GaAs (gallium arsenide), gallium-site germanium (Ge_Ga), charge +1, no free-carrier scattering, 1e20 defects/cm³ by PBEsol (partly with r2SCAN force constants) + T-matrix and Boltzmann transport (remark: the same calculation in r2SCAN missed its lab check on dopants that give free carriers; the defect's scattering is probably a little low) -> mean phonon-defect scattering rate from the force-constant change alone (0.5 THz) 0.0013 ns⁻¹, mean phonon-defect scattering rate from the force-constant change alone (1 THz) 0.024 ns⁻¹, mean phonon-defect scattering rate from the force-constant change alone (1.5 THz) 0.41 ns⁻¹, mean phonon-defect scattering rate from the force-constant change alone (2 THz) 5.7 ns⁻¹, mean phonon-defect scattering rate from the force-constant change alone (3 THz) 12 ns⁻¹, mean phonon-defect scattering rate from the force-constant change alone (4 THz) 0.81 ns⁻¹
AlAs (aluminum arsenide), aluminum-site indium (In_Al), neutral, 1e20 defects/cm³ by PBEsol (partly with r2SCAN force constants) + T-matrix and Boltzmann transport (remark: the same calculation in r2SCAN missed its lab check) -> mean phonon-defect scattering rate from the force-constant change alone (0.5 THz) 0.0011 ns⁻¹, mean phonon-defect scattering rate from the force-constant change alone (1 THz) 0.025 ns⁻¹, mean phonon-defect scattering rate from the force-constant change alone (1.5 THz) 0.30 ns⁻¹, mean phonon-defect scattering rate from the force-constant change alone (2 THz) 5.8 ns⁻¹, mean phonon-defect scattering rate from the force-constant change alone (3 THz) 17 ns⁻¹, mean phonon-defect scattering rate from the force-constant change alone (4 THz) 13 ns⁻¹
InP (indium phosphide), indium-site manganese (Mn_In), charge -1, 5 unpaired electrons, no free-carrier scattering, 1e20 defects/cm³ by r2SCAN + T-matrix and Boltzmann transport (remark: this method missed its lab check on dopants that give free carriers; the defect's scattering is probably a little low; leaves out scattering by the defect's spin or reorientation; the change in the bonds probably reaches beyond the atoms calculated) -> mean phonon-defect scattering rate from the force-constant change alone (0.5 THz) 0.015 ns⁻¹, mean phonon-defect scattering rate from the force-constant change alone (1 THz) 0.34 ns⁻¹, mean phonon-defect scattering rate from the force-constant change alone (1.5 THz) 2.6 ns⁻¹, mean phonon-defect scattering rate from the force-constant change alone (2 THz) 12 ns⁻¹, mean phonon-defect scattering rate from the force-constant change alone (3 THz) 16 ns⁻¹
ZnInGaO4 (indium gallium zinc oxide) (space group No. 160), indium-site antimony (Sb_In), ordered model, charge +2, no free-carrier scattering, 1e20 defects/cm³ by PBEsol (partly with r2SCAN force constants) + T-matrix and Boltzmann transport (remark: the same calculation in r2SCAN missed its lab check on dopants that give free carriers; the defect's scattering is probably a little low; the real, disordered material conducts heat much less well) -> mean phonon-defect scattering rate from the force-constant change alone (0.5 THz) 0.012 ns⁻¹, mean phonon-defect scattering rate from the force-constant change alone (1 THz) 0.16 ns⁻¹, mean phonon-defect scattering rate from the force-constant change alone (1.5 THz) 0.75 ns⁻¹, mean phonon-defect scattering rate from the force-constant change alone (2 THz) 3.2 ns⁻¹, mean phonon-defect scattering rate from the force-constant change alone (3 THz) 33 ns⁻¹, mean phonon-defect scattering rate from the force-constant change alone (4 THz) 67 ns⁻¹
Si (silicon), substitutional niobium (Nb_Si), charge +1, Nb relaxed off the site, no free-carrier scattering, 1e20 defects/cm³ by HSE06 (partly with r2SCAN force constants) + T-matrix and Boltzmann transport (remark: the same calculation in r2SCAN missed its lab check on dopants that give free carriers; from a small supercell, whose images affect the defect strongly) -> mean phonon-defect scattering rate from the force-constant change alone (1 THz) 0.18 ns⁻¹, mean phonon-defect scattering rate from the force-constant change alone (1.5 THz) 1.0 ns⁻¹, mean phonon-defect scattering rate from the force-constant change alone (2 THz) 3.7 ns⁻¹, mean phonon-defect scattering rate from the force-constant change alone (3 THz) 43 ns⁻¹, mean phonon-defect scattering rate from the force-constant change alone (4 THz) 130 ns⁻¹, mean phonon-defect scattering rate from the force-constant change alone (6 THz) 120 ns⁻¹
MgO (magnesium oxide), magnesium-site niobium (Nb_Mg), charge +3, no free-carrier scattering, 1e20 defects/cm³ by r2SCAN + T-matrix and Boltzmann transport (remark: this method missed its lab check on dopants that give free carriers; the defect's scattering is probably a little low) -> mean phonon-defect scattering rate from the force-constant change alone (2 THz) 0.40 ns⁻¹, mean phonon-defect scattering rate from the force-constant change alone (3 THz) 1.9 ns⁻¹, mean phonon-defect scattering rate from the force-constant change alone (4 THz) 4.9 ns⁻¹, mean phonon-defect scattering rate from the force-constant change alone (6 THz) 45 ns⁻¹, mean phonon-defect scattering rate from the force-constant change alone (8 THz) 150 ns⁻¹, mean phonon-defect scattering rate from the force-constant change alone (12 THz) 230 ns⁻¹
zinc-blende BP (space group F-43m), In on B's site, neutral, 1e20 defects/cm³ by HSE06 (partly with r2SCAN force constants) + T-matrix and Boltzmann transport (remark: the same calculation in r2SCAN missed its lab check; from a small supercell, whose images affect the defect strongly) -> mean phonon-defect scattering rate from the force-constant change alone (1.5 THz) 0.053 ns⁻¹, mean phonon-defect scattering rate from the force-constant change alone (2 THz) 0.17 ns⁻¹, mean phonon-defect scattering rate from the force-constant change alone (3 THz) 0.94 ns⁻¹, mean phonon-defect scattering rate from the force-constant change alone (4 THz) 3.6 ns⁻¹, mean phonon-defect scattering rate from the force-constant change alone (6 THz) 97 ns⁻¹, mean phonon-defect scattering rate from the force-constant change alone (8 THz) 140 ns⁻¹
beta-gallium(III) oxide (space group No. 12), oxygen-site chlorine (Cl_O), threefold (two octahedral Ga neighbors) O site, charge +1, no free-carrier scattering, 1e20 defects/cm³ by r2SCAN + T-matrix and Boltzmann transport (remark: this method missed its lab check on dopants that give free carriers; the defect's scattering is probably a little low; the longest shear waves are probably too slow) -> mean phonon-defect scattering rate from the force-constant change alone (1 THz) 0.14 ns⁻¹
GaP (gallium phosphide), gallium-site tin (Sn_Ga), charge +1, no free-carrier scattering, 1e20 defects/cm³ by r2SCAN + T-matrix and Boltzmann transport (remark: this method missed its lab check on dopants that give free carriers; the defect's scattering is probably a little low) -> mean phonon-defect scattering rate from the force-constant change alone (0.5 THz) 0.00049 ns⁻¹, mean phonon-defect scattering rate from the force-constant change alone (1 THz) 0.010 ns⁻¹, mean phonon-defect scattering rate from the force-constant change alone (1.5 THz) 0.071 ns⁻¹, mean phonon-defect scattering rate from the force-constant change alone (2 THz) 0.32 ns⁻¹, mean phonon-defect scattering rate from the force-constant change alone (3 THz) 7.6 ns⁻¹
4H-SiC (space group P63mc), Hf on C's site, 4H polytype, hexagonal (h) C site, neutral, Hf relaxed off the site, like an interstitial beside a vacancy, 1e20 defects/cm³ by HSE06 (partly with r2SCAN force constants) + T-matrix and Boltzmann transport (remark: the same calculation in r2SCAN missed its lab check; from a small supercell, whose images affect the defect strongly) -> mean phonon-defect scattering rate from the force-constant change alone (2 THz) 0.74 ns⁻¹, mean phonon-defect scattering rate from the force-constant change alone (3 THz) 4.5 ns⁻¹, mean phonon-defect scattering rate from the force-constant change alone (4 THz) 23 ns⁻¹, mean phonon-defect scattering rate from the force-constant change alone (6 THz) 190 ns⁻¹, mean phonon-defect scattering rate from the force-constant change alone (8 THz) 210 ns⁻¹, mean phonon-defect scattering rate from the force-constant change alone (12 THz) 150 ns⁻¹
ZnO (zinc oxide), interstitial copper (Cu_i), charge +1, no free-carrier scattering, 1e20 defects/cm³ by HSE06 (partly with r2SCAN force constants) + T-matrix and Boltzmann transport (remark: the same calculation in r2SCAN missed its lab check on dopants that give free carriers; the defect's scattering is probably a little low) -> mean phonon-defect scattering rate from the force-constant change alone (1.5 THz) 2.1 ns⁻¹, mean phonon-defect scattering rate from the force-constant change alone (2 THz) 20 ns⁻¹, mean phonon-defect scattering rate from the force-constant change alone (3 THz) 79 ns⁻¹, mean phonon-defect scattering rate from the force-constant change alone (4 THz) 79 ns⁻¹
rutile tin dioxide, tin-site carbon (C_Sn), neutral, C relaxed off the site, like an interstitial beside a vacancy, 1e20 defects/cm³ by r2SCAN + T-matrix and Boltzmann transport (remark: this method missed its lab check) -> mean phonon-defect scattering rate from the force-constant change alone (1.5 THz) 8.1 ns⁻¹, mean phonon-defect scattering rate from the force-constant change alone (2 THz) 38 ns⁻¹, mean phonon-defect scattering rate from the force-constant change alone (3 THz) 180 ns⁻¹, mean phonon-defect scattering rate from the force-constant change alone (4 THz) 140 ns⁻¹, mean phonon-defect scattering rate from the force-constant change alone (6 THz) 190 ns⁻¹, mean phonon-defect scattering rate from the force-constant change alone (8 THz) 130 ns⁻¹
C (carbon) (space group No. 227), interstitial iron (Fe_i), charge +1, 1 unpaired electron, no free-carrier scattering, 1e20 defects/cm³ by r2SCAN + T-matrix and Boltzmann transport (remark: this method missed its lab check on dopants that give free carriers; leaves out scattering by the defect's spin or reorientation) -> mean phonon-defect scattering rate from the force-constant change alone (4 THz) 1.8 ns⁻¹, mean phonon-defect scattering rate from the force-constant change alone (6 THz) 12 ns⁻¹, mean phonon-defect scattering rate from the force-constant change alone (8 THz) 55 ns⁻¹, mean phonon-defect scattering rate from the force-constant change alone (12 THz) 270 ns⁻¹, mean phonon-defect scattering rate from the force-constant change alone (16 THz) 220 ns⁻¹, mean phonon-defect scattering rate from the force-constant change alone (24 THz) 210 ns⁻¹
InAs (indium arsenide), indium-site aluminum (Al_In), neutral, 1e20 defects/cm³ by HSE06 (partly with r2SCAN force constants) + T-matrix and Boltzmann transport (remark: the same calculation in r2SCAN missed its lab check) -> mean phonon-defect scattering rate from the force-constant change alone (0.5 THz) 0.0082 ns⁻¹, mean phonon-defect scattering rate from the force-constant change alone (1 THz) 0.26 ns⁻¹, mean phonon-defect scattering rate from the force-constant change alone (1.5 THz) 5.2 ns⁻¹, mean phonon-defect scattering rate from the force-constant change alone (2 THz) 27 ns⁻¹
GaN (gallium nitride), interstitial boron (B_i), charge +3, no free-carrier scattering, 1e20 defects/cm³ by PBEsol (partly with r2SCAN force constants) + T-matrix and Boltzmann transport (remark: the same calculation in r2SCAN missed its lab check on dopants that give free carriers; the defect's scattering is probably a little low; from a small supercell, whose images affect the defect strongly; rough, as an atom is too loosely held to be harmonic; the force constants are rough) -> mean phonon-defect scattering rate from the force-constant change alone (1 THz) 11 ns⁻¹, mean phonon-defect scattering rate from the force-constant change alone (1.5 THz) 130 ns⁻¹, mean phonon-defect scattering rate from the force-constant change alone (2 THz) 190 ns⁻¹, mean phonon-defect scattering rate from the force-constant change alone (3 THz) 88 ns⁻¹, mean phonon-defect scattering rate from the force-constant change alone (4 THz) 100 ns⁻¹, mean phonon-defect scattering rate from the force-constant change alone (6 THz) 120 ns⁻¹
c-indium(III) oxide, indium-site iron (Fe_In), S6-symmetric In site, neutral, 5 unpaired electrons, 1e20 defects/cm³ by r2SCAN + T-matrix and Boltzmann transport (remark: this method missed its lab check; leaves out scattering by the defect's spin or reorientation) -> mean phonon-defect scattering rate from the force-constant change alone (0.5 THz) 0.0019 ns⁻¹, mean phonon-defect scattering rate from the force-constant change alone (1 THz) 0.031 ns⁻¹, mean phonon-defect scattering rate from the force-constant change alone (1.5 THz) 0.17 ns⁻¹, mean phonon-defect scattering rate from the force-constant change alone (2 THz) 0.65 ns⁻¹, mean phonon-defect scattering rate from the force-constant change alone (3 THz) 16 ns⁻¹, mean phonon-defect scattering rate from the force-constant change alone (4 THz) 29 ns⁻¹
zinc-blende GeSi (space group F-43m), O on Ge's site, ordered model, neutral, O relaxed off the site, like an interstitial beside a vacancy, 1e20 defects/cm³ by r2SCAN + T-matrix and Boltzmann transport (remark: this method missed its lab check; the real, disordered material conducts heat much less well) -> mean phonon-defect scattering rate from the force-constant change alone (0.5 THz) 0.073 ns⁻¹, mean phonon-defect scattering rate from the force-constant change alone (1 THz) 1.6 ns⁻¹, mean phonon-defect scattering rate from the force-constant change alone (1.5 THz) 17 ns⁻¹, mean phonon-defect scattering rate from the force-constant change alone (2 THz) 150 ns⁻¹, mean phonon-defect scattering rate from the force-constant change alone (3 THz) 89 ns⁻¹, mean phonon-defect scattering rate from the force-constant change alone (4 THz) 120 ns⁻¹
wurtzite beryllium oxide, beryllium-site silicon (Si_Be), charge +2, no free-carrier scattering, 1e20 defects/cm³ by HSE06 (partly with r2SCAN force constants) + T-matrix and Boltzmann transport (remark: the same calculation in r2SCAN missed its lab check on dopants that give free carriers; the defect's scattering is probably a little low) -> mean phonon-defect scattering rate from the force-constant change alone (3 THz) 0.12 ns⁻¹, mean phonon-defect scattering rate from the force-constant change alone (4 THz) 0.44 ns⁻¹, mean phonon-defect scattering rate from the force-constant change alone (6 THz) 2.4 ns⁻¹, mean phonon-defect scattering rate from the force-constant change alone (8 THz) 8.5 ns⁻¹, mean phonon-defect scattering rate from the force-constant change alone (12 THz) 58 ns⁻¹, mean phonon-defect scattering rate from the force-constant change alone (16 THz) 170 ns⁻¹
beta-Si3N4 (space group P63/m), Ca on Si's site, charge -2, no free-carrier scattering, 1e20 defects/cm³ by HSE06 (partly with r2SCAN force constants) + T-matrix and Boltzmann transport (remark: the same calculation in r2SCAN missed its lab check on dopants that give free carriers; the defect's scattering is probably a little low; this method makes the pure crystal's conductivity far too high) -> mean phonon-defect scattering rate from the force-constant change alone (2 THz) 7.4 ns⁻¹, mean phonon-defect scattering rate from the force-constant change alone (3 THz) 160 ns⁻¹, mean phonon-defect scattering rate from the force-constant change alone (4 THz) 210 ns⁻¹, mean phonon-defect scattering rate from the force-constant change alone (6 THz) 280 ns⁻¹, mean phonon-defect scattering rate from the force-constant change alone (8 THz) 210 ns⁻¹, mean phonon-defect scattering rate from the force-constant change alone (12 THz) 160 ns⁻¹
α-Al2O3 (space group R-3c), F on O's site, charge +1, no free-carrier scattering, 1e20 defects/cm³ by HSE06 (partly with r2SCAN force constants) + T-matrix and Boltzmann transport (remark: the same calculation in r2SCAN missed its lab check on dopants that give free carriers; the defect's scattering is probably a little low) -> mean phonon-defect scattering rate from the force-constant change alone (2 THz) 0.16 ns⁻¹, mean phonon-defect scattering rate from the force-constant change alone (3 THz) 0.86 ns⁻¹, mean phonon-defect scattering rate from the force-constant change alone (4 THz) 2.9 ns⁻¹, mean phonon-defect scattering rate from the force-constant change alone (6 THz) 19 ns⁻¹, mean phonon-defect scattering rate from the force-constant change alone (8 THz) 41 ns⁻¹, mean phonon-defect scattering rate from the force-constant change alone (12 THz) 82 ns⁻¹
AlN (aluminum nitride), aluminum-site manganese (Mn_Al), charge -1, 5 unpaired electrons, no free-carrier scattering, 1e20 defects/cm³ by HSE06 (partly with r2SCAN force constants) + T-matrix and Boltzmann transport (remark: the same calculation in r2SCAN missed its lab check on dopants that give free carriers; the defect's scattering is probably a little low; leaves out scattering by the defect's spin or reorientation) -> mean phonon-defect scattering rate from the force-constant change alone (2 THz) 0.17 ns⁻¹, mean phonon-defect scattering rate from the force-constant change alone (3 THz) 0.93 ns⁻¹, mean phonon-defect scattering rate from the force-constant change alone (4 THz) 3.5 ns⁻¹, mean phonon-defect scattering rate from the force-constant change alone (6 THz) 67 ns⁻¹, mean phonon-defect scattering rate from the force-constant change alone (8 THz) 75 ns⁻¹, mean phonon-defect scattering rate from the force-constant change alone (12 THz) 59 ns⁻¹
cubic boron arsenide (space group No. 216), boron-site nickel (Ni_B), charge -1, 2 unpaired electrons, no free-carrier scattering, 1e20 defects/cm³ by r2SCAN + T-matrix and Boltzmann transport (remark: this method missed its lab check on dopants that give free carriers; leaves out scattering by the defect's spin or reorientation) -> mean phonon-defect scattering rate from the force-constant change alone (1.5 THz) 41 ns⁻¹, mean phonon-defect scattering rate from the force-constant change alone (2 THz) 580 ns⁻¹, mean phonon-defect scattering rate from the force-constant change alone (3 THz) 82 ns⁻¹, mean phonon-defect scattering rate from the force-constant change alone (4 THz) 63 ns⁻¹, mean phonon-defect scattering rate from the force-constant change alone (6 THz) 66 ns⁻¹, mean phonon-defect scattering rate from the force-constant change alone (8 THz) 56 ns⁻¹
GaSb (gallium antimonide), antimony-site tellurium (Te_Sb), charge +1, no free-carrier scattering, 1e20 defects/cm³ by PBEsol (partly with r2SCAN force constants) + T-matrix and Boltzmann transport (remark: the same calculation in r2SCAN missed its lab check on dopants that give free carriers; the defect's scattering is probably a little low; the host's gap nearly or wholly closes in this functional) -> mean phonon-defect scattering rate from the force-constant change alone (0.5 THz) 0.0077 ns⁻¹, mean phonon-defect scattering rate from the force-constant change alone (1 THz) 0.31 ns⁻¹, mean phonon-defect scattering rate from the force-constant change alone (1.5 THz) 6.3 ns⁻¹, mean phonon-defect scattering rate from the force-constant change alone (2 THz) 3.9 ns⁻¹, mean phonon-defect scattering rate from the force-constant change alone (3 THz) 3.4 ns⁻¹
BN (boron nitride) (space group No. 216), interstitial fluorine (F_i), charge -1, no free-carrier scattering, 1e20 defects/cm³ by HSE06 (partly with r2SCAN force constants) + T-matrix and Boltzmann transport (remark: the same calculation in r2SCAN missed its lab check on dopants that give free carriers; the defect's scattering is probably a little low) -> mean phonon-defect scattering rate from the force-constant change alone (3 THz) 0.45 ns⁻¹, mean phonon-defect scattering rate from the force-constant change alone (4 THz) 1.5 ns⁻¹, mean phonon-defect scattering rate from the force-constant change alone (6 THz) 8.5 ns⁻¹, mean phonon-defect scattering rate from the force-constant change alone (8 THz) 31 ns⁻¹, mean phonon-defect scattering rate from the force-constant change alone (12 THz) 300 ns⁻¹, mean phonon-defect scattering rate from the force-constant change alone (16 THz) 190 ns⁻¹